DFT results

Within r²SCAN+rVV10, the (100) surface of CaY4Hg2Te2 (Cmce) is found to have a surface energy of 0.7 J m-2. Ga2NiSc(112) (Cmcm) (spin-restricted) was studied in r²SCAN, where its surface energy equals 1.6 J m-2. NbHf4C4(310) (I4/m) was studied in r²SCAN, where its surface energy equals 2.0 J m-2. Within r²SCAN+D4, silicon monosulfide(110) (Pnma) is found to have a surface energy of 0.3 J m-2. Within r²SCAN+rVV10, lead hexathiohypodiphosphate(11-3) (P2_1/c) is found to have a surface energy of 0.4 J m-2. PtFe5(001) (Cmmm) was studied in r²SCAN, where its surface energy equals 2.4 J m-2. Within r²SCAN, the (20-21) surface of BaFe2Al9 (P6/mmm) is found to have a surface energy of 1.3 J m-2. ordered Mg0.75Cd0.25Fe2(01-12) (R3m) was studied in r²SCAN, where its surface energy equals 1.7 J m-2. chalcopyrite zinc germanium phosphide(211) (I-42d) was studied in r²SCAN, where its surface energy equals 1.0 J m-2. CaAs2P(1-10) (P-1) was studied in r²SCAN, where its surface energy equals 0.6 J m-2. The (100) surface of PbZn2SiN4 (Pmn21) was studied in r²SCAN (remark: may be polar), where its surface energy equals 1.3 J m-2. potassium perbromate(105) (I4_1/a) was studied in r²SCAN, where its surface energy equals 0.4 J m-2. AlPtY4(331) (F-43m) was studied in r²SCAN, where its surface energy equals 1.2 J m-2. Within r²SCAN+rVV10, CsIOF4(111) (Pnma) is found to have a surface energy of 0.2 J m-2. Within r²SCAN, Sn4Co3(001) (C2/m) is found to have a surface energy of 1.1 J m-2. Zr4HfO(21-1) (C2/c) was studied in r²SCAN, where its surface energy equals 2.0 J m-2. The (100) surface of MgTaN2 (I41/amd) was studied in r²SCAN, where its surface energy equals 1.5 J m-2. Within r²SCAN, Zn3Pt4Ti(221) (Pmma) is found to have a surface energy of 1.7 J m-2. The (331) surface of pyrochlore La2Hf2O7 (Fd-3m) was studied in r²SCAN, where its surface energy equals 1.3 J m-2. The (107) surface of Sr4Zn (I4/mmm) was studied in r²SCAN, where its surface energy equals 0.5 J m-2. Within r²SCAN, luzonite Ga0.75Al0.25As(310) (P-43m) (remark: perhaps lowered by a distortion) is found to have a surface energy of 1.0 J m-2. B20 ruthenium monosilicide(210) was studied in r²SCAN, where its surface energy equals 2.5 J m-2. Within r²SCAN, Ni3Ta2S8(120) (Pbam) (spin-restricted) (remark: may be polar) is found to have a surface energy of 0.3 J m-2. W2Y2C3(20-1) (C2/m) was studied in r²SCAN, where its surface energy equals 2.2 J m-2.